Calculated properties

- tetragonal rutile tin dioxide, vacancy–Ta defect pair (Va_{Sn}–Ta_{Sn}), lowest-energy structure on the migration pathway: GGA-PBEsol (remark: not checked against measurements) relaxation volume of the defect with charge -3, electron chemical potential at the VBM 6.9 Å3, relaxation volume (charge state -3, electron reservoir at the CBM) -18.9 Å3
- amorphous In-Zn oxide (In:Zn = 1:2), O atom (of those within 4 Å) whose 1s level changes most at an O vacancy (charge +2): r2SCAN with a full core hole (remark: such values missed their lab check; a learned potential made the glass; some sites aren't minima in HSE06; some sites include a lasting rearrangement of the glass) defect-induced shift of the O K-edge XANES centroid for the same atom (mean of the 10 sites with 1 In + 3 Zn coordination) -0.22 eV, O K-edge NEXAFS centroid shift from the defect-free reference at the same atom, averaged over 5 sites with 4 Zn nearest neighbors -0.14 eV
- Si(100)-(2×1), with one Br on each dimer atom, etch step (*Si)2(*SiBr)SiBr + MeOH(g) → (*Si)2(*SiBr)Si(OCH3) + HBr(g) (MeOH replacing Br), 1.18 nm² cell: HSE06-D3(BJ)//r2SCAN+rVV10 with a CCSD(T) cluster correction (remark: r2SCAN+rVV10 missed its lab check on barriers) energy barrier from the adsorbed reactants to the transition state 0.89 eV, barrier height relative to the separated reactants 0.68 eV, backward barrier from the surface-bound products 0.79 eV, effective barrier (largest energy rise from an earlier to a later state along the pathway, including desorption) 0.89 eV
- the reaction HfCpCl2* → HfCl2* + (Cp)* on Hf/N-terminated HfN(100): harmonic transition-state theory on optB88-vdW//rev-vdW-DF2 (remark: the same calculation in rev-vdW-DF2 missed its lab check on barriers; a much lower path may exist; DFT didn't follow the whole path) log10 of the forward rate constant in s⁻¹ at 200 °C -0.2, log10 of the forward rate constant in s⁻¹ at 300 °C 2.1, log10 of the forward rate constant in s⁻¹ at 400 °C 3.6, log10 of the site-normalized backward rate constant in s⁻¹ at unit coverages, 300 °C 3.5
- missing Si atom close to the Al2O3/Si(001) heterointerface, 8.6 Å into the Si from interface 2, the lower (001) face of Si against Al2O3, at a site bonded to 4 Si, Fermi level at the VBM of Si, against Si: r²SCAN (remark: one site in one model; not converged with the cell's size; not checked against measurements) E_form(q = -3) 6.18 eV
- orthorhombic titanium monosilicide [Pnma, no. 62], brittle cleavage parallel to the (011) crystallographic plane, FeB prototype, lattice setting b < c < a, cleavage between planes spaced 0.62 Å, both surfaces ending in Si: r²SCAN (remark: r2SCAN probably overstates the clean faces' magnetism) rigid-body separation energy E_sep at a crack opening of 0.15 Å 0.123 J m-2, rigid-body separation energy E_sep at a crack opening of 0.3 Å 0.433 J m-2, rigid-body separation energy E_sep at a crack opening of 0.45 Å 0.860 J m-2, rigid-body separation energy E_sep at a crack opening of 0.6 Å 1.344 J m-2, rigid-body separation energy E_sep at a crack opening of 0.65 Å 1.511 J m-2, rigid-body separation energy E_sep at a crack opening of 0.8 Å 2.005 J m-2
- Co(acac)3 adsorbed on Co/Si-terminated CoSi(100) precovered with 10.2 H per nm², 1.56 nm² cell, acac: acetylacetonate: rev-vdW-DF2 (remark: this method missed its lab check on clean surfaces) chemisorption or physisorption energy (negative if bound) -0.70 eV
- non-crystalline In–Ga–Zn oxide with [In]:[Ga]:[Zn] = 4:1:1, O atom (bonded to 2 In and 1 Ga; 3.76 Å from the defect) at interstitial H (charge +1; as a hydroxyl; nearest metals Ga at 2.7 Å, In at 2.7 Å, In at 2.8 Å, In at 2.9 Å and In at 3.0 Å): HSE06 on r2SCAN geometries (remark: such values missed their lab check; a learned potential made the glass; includes a lasting rearrangement of the glass) ¹⁷O NMR quadrupolar coupling parameter C_Q 4.06 MHz
- (110) ZnF2 surface, reaction Zn(dmae)2* → Zn vacancy + Zn(dmae)2(g) (dmae = 2-dimethylaminoethoxide) at a top Zn atom (originally bonded to 5 F), surface area of 1.65 nm² per cell: r2SCAN+rVV10 (remark: not checked against measurements; a state may be metastable) desorption energy of the etching product 5.45 eV
- amorphous In-Zn-O with In:Zn = 2:1, 11 O atoms (those within 4 Å of the defect) at interstitial H (charge -1; as H on metal; nearest metals In at 1.9 Å, In at 2.0 Å, In at 2.2 Å, In at 3.0 Å and Zn at 3.3 Å): r²SCAN (remark: not checked against measurements; a learned potential made the glass; usually not the lowest form at this charge; includes a lasting rearrangement of the glass; without the cell's charged background, about 0.2 eV higher per unit of positive charge) average initial-state O 1s core-level binding energy shift relative to the same atoms in the defect-free structure 0.00 eV
- gaseous GaMe(NCO), name: (isocyanato)(methyl)gallium: binary-encounter-Bethe (BEB) theory on G0W0 levels//ωB97X-D3(BJ) (remark: not checked against measurements) total ionization cross section at an incident electron energy of 10 eV 0.199 Å², total ionization cross section at an incident electron energy of 12 eV 0.576 Å², total ionization cross section at an incident electron energy of 15 eV 1.54 Å², total ionization cross section at an incident electron energy of 20 eV 3.85 Å², total ionization cross section at an incident electron energy of 30 eV 7.21 Å², total ionization cross section at an incident electron energy of 50 eV 10.2 Å²
- polar Pca2₁ Hf0.5Zr0.5O2 with cation-site fractions of 12.5% Sc and 6.25% W, mechanically free, single SQS configuration Hf13Zr13Sc4W2O64, uniform polarization flip, spacer layers turn polar and polar layers turn into spacers: DFT-LDA (remark: not checked against measurements) E_reversed − E_initial (dopants fixed in place) -1.3 meV per formula unit, half the switched polarization along c 54.7 μC/cm²
- amorphous SiO2 between TaN(001) electrodes with 4.0 more O per nm², Si atom (bonded to 3 O at 1.63 to 1.65 Å and 1 N at 1.69 Å; bonded to the added N; 2.9 Å into the amorphous SiO2 from the electrode's outer plane) at interstitial N (2.0 Å into the amorphous SiO2 from the electrode's outer plane) in a stack: LAK ΔSCF on r2SCAN geometries (remark: atoms' shifts narrowly missed their lab check; one small model of the interface; atoms move off their sites; the frozen core made Si's shifts 12% too large in test molecules) Si 2p core-level shift (CLS) referenced to the same atom in the defect-free cell -1.01 eV
- hydroxylated bixbyite In2O3(111) surface with 3.4 bridging OH groups per nm², surface O atom (bonded to 2 H and In; donating 2 H bonds to O; 0.9 Å above the adsorbate-free surface's top heavy atom) beside reacted HCOOH (split into CHO2 (on In) and H (on O)), surface concentration Γ = 0.56 nm⁻²: r2SCAN+rVV10 (remark: other products may be lower) length of the O–H bond 0.98 Å, length of the O–In bond 2.32 Å, r(H···O) of the shortest donated H-bond 1.75 Å
- SnF4 (bulk) [I4/mmm], etch reaction SnF4(s) + 2 H2O(g) → SnF2(OH)2(g) + 2 HF(g): r2SCAN+rVV10 overall reaction energy per removed atom 2.60 eV
- hexagonal pentatitanium trisilicide [P6_3/mcm, no. 193], N interstitial (N_{i}), most favorable position, N 6-fold coordinated by Ti, with respect to N in gaseous N2: RPBE on rescaled r2SCAN geometries (remark: not checked against measurements) solution energy without ZPE correction -3.12 eV, solution energy with zero-point vibrational energy (ZPVE) evaluated at the r2SCAN level -3.11 eV